Sc3InGa2N6 (C2, monoclinic) / PBEsol (remark: doubtful: it includes the strain energy of another functional's geometry) / energy of mixing from ScInN2 and ScGaN2 in the C2 structure 12.36 meV/atom